Calculated properties

compound  space group  system  method  lowest optical phonon at the zone centre (negative if imaginary) [cm⁻¹]
Be₂Zn₂STe₃  #115  -  MACE-MPA-0 (machine-learned potential)  38.63
Cu₂SnS₃  #44  pressure: 12 GPa  HSE06  46.06
Cd5S2Se3  R3m  -  PET-OMAD-S (machine-learned potential)  24.10
MgCd₂Hg₂Se₅  #119  -  PET-OMat-S (machine-learned potential)  21.76